DFT results

With DFT (PBEsol), we obtain for ordered Cd$_{0.5}$Zn$_{0.5}$S (space group P3m1) (+4.5% biaxial strain parallel to (11$\bar{2}$0), zero out-of-plane strain) a harmonic mean of the directional hole effective masses of 0.389 m_0, an E$_{strained}$ − E$_{unstrained}$ of 38.15 meV atom⁻¹ and a mean in-plane stress (negative in compression) of 5.878 GPa.

Calculations on Rb$_2$Sn$_2$O$_3$ (space group R$\bar{3}$m) (+1% biaxial strain parallel to (0001), zero out-of-plane strain) with DFT (PBE) (remark: doubtful: the differences between the cells may be largely numerical noise or rounding) yield a harmonic mean of the directional hole effective masses of 0.261 m_0.

Calculations on ordered WS$_{0.25}$Se$_{1.75}$ (space group P3m1) (biaxial ε$_∥$ = +1.2%, (0001) plane) with DFT (PBE) yield a harmonic mean of the directional hole effective masses of 0.855 m_0.

Calculations on Ga$_5$InN$_6$ (space group R3) with DFT (PBEsol) yield a harmonic mean of the directional hole effective masses of 0.373 m_0.

With DFT (PBEsol), we obtain for ordered Zr$_{0.5}$Ti$_{0.5}$O$_2$ (space group P$\bar{4}$m2) (external pressure of 2 GPa) (remark: doubtful) a harmonic mean of the directional hole effective masses of 1.188 m_0.

With DFT (PBEsol), we obtain for AlInGa2O6 (space group P-3m1) (+1% biaxial strain in the (0001) plane) (remark: doubtful) a harmonic mean of the directional hole effective masses of 1.917 m_0.

Calculations on ordered Mg$_{0.75}$Cd$_{0.25}$O (space group Pm$\bar{3}$m) with AM05 (remark: doubtful) yield a harmonic mean of the directional hole effective masses of 0.727 m_0.

With r2SCAN meta-GGA, we obtain for BaSrHfPbO$_6$ (space group Pmmm) (lattice fixed to that of BaSrHfTiO$_6$) (remark: doubtful) a harmonic mean of the directional hole effective masses of 0.747 m_0.

With PBE+D3(BJ)+U, we obtain for Mg7ZnSe6Te2 (space group Amm2) (remark: doubtful) a harmonic mean of the directional hole effective masses of 0.686 m_0.

Calculations on Cd5S4Se (space group Cm) with DFT (PBEsol) yield a harmonic mean of the directional hole effective masses of 0.249 m_0.

Calculations on HgZn$_5$Te$_6$ (space group Cm) (biaxial ε$_∥$ = -1%, (100) plane) with DFT (PBEsol) yield a harmonic mean of the directional hole effective masses of 0.159 m_0, an E$_{strained}$ − E$_{unstrained}$ of 1.935 meV atom⁻¹ and a mean in-plane stress (negative in compression) of -1.014 GPa.

Calculations on Ge5SSeTe3 (space group Cm) with DFT (PBE) yield a harmonic mean of the directional hole effective masses of 0.241 m_0.

With DFT (PBE), we obtain for ordered In$_{0.5}$Ga$_{0.25}$Al$_{0.25}$P (space group R3m) a harmonic mean of the directional hole effective masses of 0.190 m_0.

Calculations on ordered In$_{0.75}$Ga$_{0.25}$Se$_{0.75}$S$_{0.25}$ (space group P3m1) (external pressure of 4 GPa) with PBEsol+D3 yield a harmonic mean of the directional hole effective masses of 0.240 m_0.

With DFT (PBE), we obtain for Na$_2$CuF$_4$ (space group P2$_1$/c) (+1% axial strain in the [010] direction) (remark: doubtful) a harmonic mean of the directional hole effective masses of 8.248 m_0.

Calculations on ordered Sc$_{0.8}$In$_{0.2}$N (space group C2/m) (-1.5% axial strain in the [010] direction) with r2SCAN meta-GGA yield a harmonic mean of the directional hole effective masses of 0.540 m_0.